Simulation summary

(Al, H) co-doped rutile TiO2 (1 Ti-site Al and 1 interstitial H in 8 f.u.), most stable structure found, P1 symmetry, monodomain (101) film epitaxially constrained to SnO2, axes referred to ideal rutile, evaluated at fixed strain and 0 K; LDA (remark: the same calculation in r2SCAN+rVV10 missed its lab check; for one orientation of the dopants; the cell is polar, so this may be a frozen ferroelectric's response; undoped rutile TiO2 comes out much too soft); mean static permittivity: 80.6; static permittivity normal to the film: 71.3; static permittivity along a: 59.8; static permittivity along b: 62.2; static permittivity along c: 120
t-phase HfO2 (P42/nmc) with 12.5% Sm (cation-site basis) and 3.12% compensating O vacancies (O-site basis), zero stress, one Hf28Sm4O62 special quasirandom structure (SQS); LDA (remark: the same calculation in r2SCAN+rVV10 missed its lab check; the tetragonal cell is distorted, and is tetragonal only on average; nearer to cubic than to tetragonal); mean static permittivity (at fixed strain): 29.6; lowest principal static permittivity (at fixed strain): 24.8; middle principal static permittivity (at fixed strain): 29.4; highest principal static permittivity (at fixed strain): 34.7
monoclinic (P21/c) HfO2 with Al on 12.5% of the cation sites and compensating vacancies on 3.12% of the O sites, with the dopants filling adjacent cation planes in turn, normal to the polar phase's c axis, stress-free, Hf28Al4O62 cell; HSE06; mean static permittivity (at fixed strain): 16.9; lowest principal static permittivity (at fixed strain): 14.5; middle principal static permittivity (at fixed strain): 17.0; highest principal static permittivity (at fixed strain): 19.2
tetragonal (P42/nmc) ZrO2 with Sm on 12.5% of the cation sites and compensating vacancies on 3.12% of the O sites, stress-free, one quasi-random Zr28Sm4O62 cell; LDA (remark: the same calculation in r2SCAN+rVV10 missed its lab check; the cell is held, and may deform if free); mean static permittivity (at fixed strain): 36.9; lowest principal static permittivity (at fixed strain): 27.8; middle principal static permittivity (at fixed strain): 38.1; highest principal static permittivity (at fixed strain): 44.9